* W2BSi (space group P-6m2), at the lattice parameters of W2CSi: DFT (PBEsol) density of states within about 0.2 eV of the Fermi level 0.676 states/eV per atom, mean Fermi velocity 3.656 10⁵ m/s
* IrSi2 (space group Fm-3m), +1.2% uniaxial strain along [001]: r2SCAN meta-GGA density of states within about 0.2 eV of the Fermi level 0.319 states/eV per atom, mean Fermi velocity 8.636 10⁵ m/s, energy relative to the unstrained cell 0.026 meV/atom, uniaxial stress, positive in tension 0.220 GPa